First-principles data

formula & symmetry & functional & remark & formation energy [eV per atom] \\
\hline
Ba2AgTl4Al3 & P-4m2 & HSE06 & - & -0.2 \\
Ba2Mg2Sb2O & I4/mmm & PBEsol & - & -1.4 \\
Y4CGa2 & I4/mmm & SevenNet-0 (machine-learned potential) & doubtful: it relaxed to a cell whose proportions differ from the given one's by over 8% & -0.5 \\
Zn2SnPbAs4 & Ama2 & SevenNet-0 (machine-learned potential) & - & -0.1 \\
Ti4InC2O & P-6m2 & PBEsol & - & -1.3 \\
BaHfAs2O8 & P-3m1 & MACE-MPA-0+D3(BJ) (machine-learned potential) & - & -2.4 \\
BaPdIrSi2 & I-4m2 & LDA & doubtful: it includes the strain energy of another functional's geometry & -0.7 \\
In6P3NSb2 & P3m1 & MS2 & doubtful: it includes the strain energy of another functional's geometry & 0.0 \\
NbCu7 & Fm-3m & OFR2 & doubtful: it includes the strain energy of another functional's geometry & 0.2 \\
Mn3Pt2Fe3 & R-3m & HSE06 & not the ground state & -0.3 \\
AuHO & P-1 & rev-vdW-DF2 & - & 0.2 \\
TiNbSb & I4mm & HSE06 & - & -0.4 \\
BaNa2GeSSe3 & P1 & HSE06 & - & -1.3 \\
Ta3MnFe2 & P4/mmm & PBEsol & - & -0.2 \\
CdZn3Se3Te & Ima2 & HSE06 & - & -0.8 \\
Hf3VS8 & R-3m & PET-OMat-S (machine-learned potential) & doubtful: it includes the strain energy of another functional's geometry & -1.3 \\